Computed values

Task: estimate the UppASD on a fit to orders in HSE06 result for BaFe$_{2}$O$_{4}$ (barium monoferrite) (Cmc2$_{1}$, #36).
Answer: AFM transition temperature T_N (as used in spin dynamics) 957 K, highest magnon frequency at 300 K 28.5 THz and linewidth of the highest-frequency magnons at 300 K 1.4 THz

Q: What does UppASD on a fit to orders in HSE06 give for perovskite manganese(II) titanate?
A: The AFM transition temperature T_N (as used in spin dynamics) is 38 K.

Q: What does UppASD on a fit to orders in HSE06 give for HoFeO3 (Pnma)?
A: The AFM transition temperature T_N (as used in spin dynamics) is 680 K, the highest magnon frequency at 300 K is 15.3 THz and the linewidth of the highest-frequency magnons at 300 K is 1.3 THz.